Simulation summary

formula, symmetry, case, theory, remark, result
orthorhombic HfSn2SiO8, "Immm, no. 71", -, HSE06 hybrid DFT, -, heat of formation -2.3 eV atom⁻¹
TaVMo, P4/nmm, "(100) surface, 6.2 Å film", MACE-MPA-0 (machine-learned potential), -, surface energy σ 2.9 J/m²
CoAsO4, Imma, "(110) surface, 10.0 Å film", LDA+U, doubtful: it includes the strain energy of another functional's geometry, surface energy σ 1.3 J/m²
tetragonal CaZnGa3, "I-4m2, no. 119", "neutral calcium antisite on the zinc site, supercell size: 25 atoms, reference: pure elements", DFT (PBEsol), -, ΔEf 1.0 eV
orthorhombic MnRh6Cd3In2, "Cmmm, no. 65", -, BEEF-vdW, -, net magnetization 0.4 μB/atom
tetragonal MgAg2SiSe4, "I-42m, no. 121", "copper-on-silver substitution, 25% Cu substitution", HSE06 hybrid DFT, -, calculated largest gap near EF 1.843 eV; calculated E_gap (HOMO-LUMO) 1.843 eV
tetragonal Sc5Ag4Al, "P4/mmm, no. 123", -, HSE12, -, mean density of states in a window of roughly ±0.2 eV centred on EF 0.490 states/eV per atom
orthorhombic NbPdSi, "Pnma, no. 62", "platinum-on-palladium substitution, substitution level 1/8", r2SCAN meta-GGA, -, substitution energy E_sub -0.5 eV
rhombohedral Ir2PdSn4, "R-3m, no. 166", "(10-11) surface, 10.8-Å-thick slab", MS-PBEl, -, E_vac − EF 4.2 eV
tetragonal Ca2Pd3Al4Ge, "P-4m2, no. 115", -, GAM, doubtful: it includes the strain energy of another functional's geometry, heat of formation -0.2 eV atom⁻¹
monoclinic Ba2GeTe5, "Cm, no. 8", "neutral tellurium self-interstitial, supercell size: 32 atoms, reference: pure elements", SevenNet-0 (machine-learned potential), -, ΔEf 0.6 eV
BaPd2Sb2, -, "(100) slab, film thickness ~7 Å", vdW-DF3-opt1, -, mean density of states in a window of roughly ±0.2 eV centred on EF 0.716 states/eV per atom
LuYO4, -, "(010) slab, roughly 7 angstroms thick, using the ordered phase's crystallographic axes", PBEsol+SOC, -, ionization potential 4.2 eV
orthorhombic MgOsO4, "Cmmm, no. 65", -, rev-vdW-DF2, doubtful: it includes the strain energy of another functional's geometry, heat of formation -1.7 eV atom⁻¹
tetragonal Ni2AuIn2, "P4/mbm, no. 127", "(100) surface, 3.4-Å-thick slab", r2SCAN meta-GGA, -, mean density of states in a window of roughly ±0.2 eV centred on EF 0.760 states/eV per atom
tetragonal K2NaZnF6, "I4/m, no. 87", -, SG4, -, mean density of states in a window of roughly ±0.4 eV centred on EF 0.620 states/eV per atom